First-principles data

Crystal	Symmetry	System	Theory	Result
trigonal ordered PbSe0.5Te0.5	P3m1, No. 156	-	PBE	ρ_calc 6.297 g/cm3; mean NN distance 3.024 Å; unit cell dimension a 5.369 Å; length of lattice vector c 6.560 Å; avg. NN distance at the Pb site (4 neighbors) 3.094 Å
Sr2HfTiO6	I4/m	-	PBEsol	ρ_calc 6.551 g/cm3; mean NN distance 2.098 Å; unit cell dimension a 5.601 Å; length of lattice vector c 8.042 Å; avg. NN distance at the Ti site (6 neighbors) 1.961 Å
half-Heusler TiPtGe	F-43m	-1% biaxial strain in the (111) plane	r2SCAN	theoretical energy gap 1.06 eV
orthorhombic Tl4AgInH8	Cmmm, No. 65	-	WC	atomic volume 17.4 Å3/atom